Computed values

According to the study of doping limits (r2SCAN, against HSE06's band edges), HgGeF6 (R-3) has a p-type pinning energy relative to the VBM of 0.59 eV and an n-type doping limit below the CBM of 0.12 eV. At the HSE06 with spin-orbit coupling where it matters, at 300 K level, Ga5IrSi3O15 (P2_1/m) (carriers: both) shows an electron density-of-states effective mass (HSE06) of 0.40 m₀ and a HSE06 density-of-states hole mass mdh of 8.58 m₀.